Calculated properties

At the HSE06 level, Zn2MoO4(SO3) (space group P21) shows an average volume per atom of 16.0 Å³ per atom.
At the r²SCAN with the coupling to phonons level, TlNa$_7$ (space group Fm$\bar{3}$m) shows a Sommerfeld constant γ from r2SCAN of 8.21 mJ/(mol K²).
According to r²SCAN, Nb$_4$Sr$_3$KO$_{12}$ (space group Im$\bar{3}$m) has a current spin polarization (I$_{maj}$ − I$_{min}$)/(I$_{maj}$ + I$_{min}$) of 0.00 %, a lowest plasma frequency ω$_p$ along any direction of 4.31 eV, an intraband plasma frequency maximised over crystal directions of 4.31 eV, a resistivity–MFP product of 17.4 10⁻¹⁶ Ω m², a minimum ρλ over the transport axes of 17.4 10⁻¹⁶ Ω m² and a product of bulk resistivity and mean free path along the least favourable axis of 17.4 10⁻¹⁶ Ω m².
At the r²SCAN level, Y4MgCu (space group F-43m) shows an rms group velocity of electrons at the Fermi energy of 1.10 10⁵ m/s, an unscreened plasma frequency along a of 1.13 eV, a Drude plasma frequency for E ∥ b of 1.13 eV and a c-axis plasma energy ħω_p of 1.13 eV.
At the Boltzmann transport with scattering in proportion to the density of states (r²SCAN's bands fitted to HSE06's, with spin-orbit coupling) level, Cs2Cu2TiSe4 (space group P42/mcm) shows a S (n-type, 10²¹ cm⁻³, 600 K, 1/τ ∝ DOS) of 31 μV/K and a thermoelectric power for 10²¹ holes/cm³ at 600 K assuming a relaxation time inversely proportional to the density of states of 109 μV/K.
At the HSE06 level, cubic La2O3 (space group Ia-3) shows a computed band-gap energy of 4.92 eV. When La2O3 (C-form, Ia-3) is measured, the optical gap is 5.6 eV (film, onset of strong absorption, UV absorption edge).
According to r²SCANh, ordered Hg$_{0.2}$Cd$_{0.8}$Te (space group I$\bar{4}$) has an average volume per atom of 35.1 Å³ per atom.
According to r²SCAN, B2 AlSc(110) surface (space group Pm$\bar{3}$m) has an E$_{surf}$ of 1.31 J/m^2.
According to r²SCAN, PbCa$_6$O$_8$ (space group Fm$\bar{3}$m) has an E$_f$ of -2.79 eV atom⁻¹.
At the r²SCAN level, RhNi$_3$Sm$_4$ (space group Pmm2) (remark: 4f moments left out) shows a net magnetization of 0.00 μB/atom.
According to r²SCAN, Li2PbMgO4 (space group I-4m2) has an average volume per atom of 10.4 Å³ per atom.
At the Boltzmann equation in r²SCAN, with Cu's mass set to 107.9 level, chalcopyrite copper aluminium disulphide (space group I$\bar{4}$2d) (temperature: 300, mass of: Cu, mass: 107.9) shows an orientation-averaged phonon thermal conductivity at 300 K from the Boltzmann transport equation using r²SCAN and a modified mass for one element of 5.74 W/(m K), a largest eigenvalue of κ$_{lat}$ (r2SCAN, phonon BTE, T = 300 K, one element's mass altered) of 6.01 W/(m K), a lowest directional κ$_L$ at 300 K (r2SCAN, phonon BTE, mass of one element altered) of 5.60 W/(m K), a ratio of maximum to minimum directional lattice thermal conductivity at 300 K from the Boltzmann transport equation with r2SCAN and an altered atomic mass for one element of 1.07, a mean phonon thermal conductivity of the isotopically pure crystal at 300 K from the Boltzmann transport equation in r2SCAN, with the mass of one element altered of 5.77 W/(m K) and a mean relative phonon linewidth at 300 K (BTE, r2SCAN, one element's mass changed) of 2.48 %.